Calculated properties

| Compound | System | Theory | Remark | Increase in Gibbs energy at 25 °C across the pair of points setting the barrier in ωB97M-V [kJ mol⁻¹] |
|---|---|---|---|---|
| F⁻-assisted Ge–Si bond oxidation by H₂O₂ in water for the GeH(SiH₃)₂-SiH₃ cluster model of SiGe | 3 further explicit waters, etchant at 1 mol/L, its parts already together, multistep oxidation | B3LYP-D4/C-PCM | this method missed its lab check; ωB97M-V's barriers for Ge and SiGe are far above those from measured etch rates | 99.7 |
| aqueous cleavage of the Si-O bond of SiF3-OAl(OH)3⁻ (a cluster model of a silicate of Al) by water | 3 further explicit waters, in pure water, associative path | B3LYP-D4/C-PCM | this method missed its lab check; the metal has fewer neighbors than in many solids, so may react far more easily than its film; the metal may hold too few waters; forms with a further bridge, which can be much lower, were left out | 50.6 |
| the aqueous cleavage of the Si-N bond of Si(OSi(OH)3)(OH)2-NHSiH3 (a cluster model of nitride with silica on it) by HF with HCl | 3 further explicit waters, etchant at 1 mol/L, its parts already together, associative path | B3LYP-D4/C-PCM | this method missed its lab check; ωB97M-V's Si-N barriers are far below those from measured etch rates | 16.9 |
| Si-Si bond cleavage in SiF₃-SiH₂F (a cluster model of silicon) by OH⁻ in aqueous solution | 3 further explicit waters, etchant at 1 mol/L, associative path | B3LYP-D4/C-PCM | this method missed its lab check | 87.5 |
| the aqueous cleavage of the Si-N bond of Si(NH2)(OH)2-NH2 (a cluster model of silicon nitride) by H2PO4⁻ | 3 further explicit waters, etchant at 1 mol/L, associative path | B3LYP-D4/C-PCM | this method missed its lab check; ωB97M-V's Si-N barriers are far below those from measured etch rates | 22.8 |
| aqueous-phase reaction of F⁻ with Si(SiH₃)(OH)₂-SiH₃ (Si cluster model) that breaks the Si-Si bond | no further explicit waters, etchant at 1 mol/L, associative path | B3LYP-D4/C-PCM | this method missed its lab check; with so few waters the barrier may be far off | 32.1 |
| aqueous-phase scission of the scandium–nitrogen bond in Sc(OH)F(H₂O)-NHSc(OH)₂(H₂O) (a molecular model for ScN) by the HF₂⁻ ion | 3 further explicit waters, etchant at 1 mol/L, a path on which the metal first binds the new group | B3LYP-D4/C-PCM | this method missed its lab check; the metal has fewer neighbors than in many solids, so may react far more easily than its film; the metal may hold too few waters; ωB97M-V's barriers on metals are below measured ones; forms with a further bridge, which can be much lower, were left out | 56.7 |
| the aqueous cleavage of the Si-N bond of Si(OSiH3)(NH2)2-NHSiH3 (a cluster model of silicon oxynitride) by two HF | 3 further explicit waters, etchant at 1 mol/L, its parts already together, associative path | B3LYP-D4/C-PCM | this method missed its lab check; probably overstates the barrier, as another protonated group would leave first; another path, with a much lower barrier, may be taken instead; ωB97M-V's Si-N barriers are far below those from measured etch rates | 17.6 |
| Ge-Ge bond oxidation by HO₂⁻ in water (Ge cluster model GeH₂(GeH₃)-GeH₃) | 1 further explicit water, etchant at 1 mol/L, one-step oxidation | B3LYP-D4/C-PCM | this method missed its lab check; with so few waters the barrier may be far off; ωB97M-V's barriers for Ge and SiGe are far above those from measured etch rates | 103.2 |
| acid hydrolysis of the Sc–O bond in the Sc₂O₃ cluster model Sc(OH)F(H₂O)-OSc(OH)₂(H₂O) by aqueous H₃O⁺ | 3 further explicit waters, etchant at 1 mol/L, hydrolysis | B3LYP-D4/C-PCM | this method missed its lab check; the metal has fewer neighbors than in many solids, so may react far more easily than its film; the metal may hold too few waters; ωB97M-V's barriers on metals are below measured ones; forms with a further bridge, which can be much lower, were left out | 40.2 |
| SiF₃-N(SiH₃)₂ + H₂O₂ (O-O intact) in aqueous solution, Si-N bond cleavage (silicon nitride cluster model) | 3 further explicit waters, etchant at 1 mol/L, associative path | B3LYP-D4/C-PCM | this method missed its lab check; ωB97M-V's Si-N barriers are far below those from measured etch rates | 58.7 |
| wet-etch step in which HF and H₃O⁺ in water jointly break the V-O bond of the V₂O₅ cluster model VO(OH)₂-OVO(OH)₂ | 3 further explicit waters, etchant at 1 mol/L, its parts already together, a path on which the metal first binds the new group | B3LYP-D4/C-PCM | this method missed its lab check; the metal has fewer neighbors than in many solids, so may react far more easily than its film; the metal may hold too few waters; ωB97M-V's barriers on metals are below measured ones; forms with a further bridge, which can be much lower, were left out | 35.1 |
| the aqueous cleavage of the Cd-Se bond of Cd(OH)(H2O)2-SeH (a cluster model of CdSe) by acid hydrolysis with H3O⁺ | 3 further explicit waters, etchant at 1 mol/L, hydrolysis | B3LYP-D4/C-PCM | this method missed its lab check; a structure keeps a stray imaginary mode; the metal has fewer neighbors than in many solids, so may react far more easily than its film; the metal may hold too few waters; ωB97M-V's barriers on metals are below measured ones | 56.2 |
| the aqueous cleavage of the Ga-P bond of Ga(OH)2(H2O)-PH2 (a cluster model of GaP) by HF | 3 further explicit waters, etchant at 1 mol/L, direct path with no adduct | B3LYP-D4/C-PCM | this method missed its lab check; the metal has fewer neighbors than in many solids, so may react far more easily than its film; the metal may hold too few waters; ωB97M-V's barriers on metals are below measured ones | 70.1 |
| neutral hydrolysis in water of the Hf–O bond in the Hf silicate cluster model Hf(OSiH₃)₂(OH)–OSiH₃ | 3 further explicit waters, in pure water, hydrolysis | B3LYP-D4/C-PCM | this method missed its lab check; the metal has fewer neighbors than in many solids, so may react far more easily than its film; the metal may hold too few waters; ωB97M-V's barriers on metals are below measured ones; forms with a further bridge, which can be much lower, were left out | 48.4 |
| the aqueous cleavage of the Si-Si bond of SiH2(SiH3)-SiH3 (a cluster model of silicon) by HF2⁻ | 1 further explicit water, etchant at 1 mol/L, associative path | B3LYP-D4/C-PCM | this method missed its lab check; with so few waters the barrier may be far off | 121.1 |
| aqueous-phase oxidation of GeH(OH)₂-SiH₃ (a cluster representing SiGe) at the Ge-Si bond by the ClO⁻ ion | 3 further explicit waters, etchant at 1 mol/L, multistep oxidation | B3LYP-D4/C-PCM | this method missed its lab check; only the oxidant's O transfer was searched, and its Cl transfer may be much faster; ωB97M-V's barriers for Ge and SiGe are far above those from measured etch rates | 38.7 |
| B-O bond breaking by aqueous H₃PO₄ etchant in a B(OH)₂-OSi(OH)₃ cluster model of BSG (borosilicate glass) | 4 further explicit waters, etchant at 1 mol/L, associative path | B3LYP-D4/C-PCM | this method missed its lab check | 40.9 |
| Sn-O bond breaking by H₂O₂(aq), without O-O scission, in SnO₂ modeled as a SnF₃-OSn(OH)₃ cluster | 3 further explicit waters, etchant at 1 mol/L, a path on which the metal first binds the new group | B3LYP-D4/C-PCM | this method missed its lab check; the metal has fewer neighbors than in many solids, so may react far more easily than its film; the metal may hold too few waters; ωB97M-V's barriers on metals are below measured ones; forms with a further bridge, which can be much lower, were left out | 54.5 |
| Si-N bond breaking in silicon nitride (modeled by the cluster Si(OH)₃-NHSi(OH)₃) by an aqueous F⁻/NH₄⁺ etchant | 3 further explicit waters, etchant at 1 mol/L, its parts already together, associative path | B3LYP-D4/C-PCM | this method missed its lab check; ωB97M-V's Si-N barriers are far below those from measured etch rates | 53.3 |
| silicon–oxygen bond rupture by F⁻ in water for the SiF₃–OAl(OH)₂(H₂O) cluster representing aluminum silicate | 3 further explicit waters, etchant at 1 mol/L, associative path | B3LYP-D4/C-PCM | this method missed its lab check; the metal has fewer neighbors than in many solids, so may react far more easily than its film; the metal may hold too few waters; forms with a further bridge, which can be much lower, were left out | 30.7 |
| the aqueous cleavage of the Ti-O bond of TiF3-OTi(OH)3 (a cluster model of TiO2) by HF2⁻ | 3 further explicit waters, etchant at 1 mol/L, a path on which the metal first binds the new group | B3LYP-D4/C-PCM | this method missed its lab check; the metal has fewer neighbors than in many solids, so may react far more easily than its film; the metal may hold too few waters; ωB97M-V's barriers on metals are below measured ones; forms with a further bridge, which can be much lower, were left out | 42.2 |
| the aqueous cleavage of the Si-Si bond of SiH3-SiH3 (a cluster model of silicon) by F⁻ | 2 further explicit waters, etchant at 1 mol/L, associative path | B3LYP-D4/C-PCM | this method missed its lab check; rough, as its top isn't a saddle | 97.9 |
| acidic hydrolysis of Si(OH)₃-OH at the Si-O bond by H₃O⁺ in aqueous solution | 6 further explicit waters, etchant at 1 mol/L, associative path | B3LYP-D4/C-PCM | this method missed its lab check; probably too high, as the hydronium must stay beside the bond | 63.9 |
| Si-H bond of Si(SiH₃)F₂-H, a cluster model of Si, cleaved in water by HF₂⁻ with NH₄⁺ | 3 further explicit waters, etchant at 1 mol/L, its parts already together, associative path | B3LYP-D4/C-PCM | this method missed its lab check | 52.3 |
| the aqueous oxidation of the Ge-Ge bond of GeH(GeH3)2-GeH3 (a cluster model of germanium) by H2O2 with NH3 | 3 further explicit waters, etchant at 1 mol/L, its parts already together, one-step oxidation | B3LYP-D4/C-PCM | this method missed its lab check; ωB97M-V's barriers for Ge and SiGe are far above those from measured etch rates | 131.2 |
| NH₃-promoted aqueous hydrolysis of the Si–O bond in the borosilicate glass model cluster Si(OH)₃–OB(OH)₂ | 3 further explicit waters, etchant at 1 mol/L, associative path | B3LYP-D4/C-PCM | this method missed its lab check | 52.3 |
| aqueous oxidation of the Si-Si bond of SiH(OSiH3)2-SiH3 (a cluster model of silicon's native oxide) by peracetic acid with HF | 3 further explicit waters, etchant at 1 mol/L, its parts already together, multistep oxidation | B3LYP-D4/C-PCM | this method missed its lab check | 81.0 |
| aqueous-phase oxidation of In(OH)₂(H₂O)-AsH₂ (a model cluster for InAs) with H₂O₂ at the In-As bond | 2 further explicit waters, etchant at 1 mol/L, multistep oxidation | B3LYP-D4/C-PCM | this method missed its lab check; the metal has fewer neighbors than in many solids, so may react far more easily than its film; the metal may hold too few waters; ωB97M-V's barriers on metals are below measured ones | 114.2 |
| Si(SiH₃)(OH)₂-H cluster (silicon model) with its Si-H bond oxidized by H₂O₂ and F⁻ in aqueous solution | 3 further explicit waters, etchant at 1 mol/L, its parts already together, multistep oxidation | B3LYP-D4/C-PCM | this method missed its lab check | 84.3 |
| Sn–O bond cleavage in SnF₃-OSn(OH)₃ (a cluster model of SnO₂) by H₃PO₄ in aqueous solution | 3 further explicit waters, etchant at 1 mol/L, a path on which the metal first binds the new group | B3LYP-D4/C-PCM | this method missed its lab check; rough, as its top isn't a saddle; the metal has fewer neighbors than in many solids, so may react far more easily than its film; the metal may hold too few waters; ωB97M-V's barriers on metals are below measured ones; forms with a further bridge, which can be much lower, were left out | 68.6 |
| the aqueous cleavage of the Si-O bond of Si(OSiH3)F2-OSiH3 (a cluster model of SiO2) by HF2⁻ | 1 further explicit water, etchant at 1 mol/L, associative path | B3LYP-D4/C-PCM | this method missed its lab check; with so few waters the barrier may be far off | 48.1 |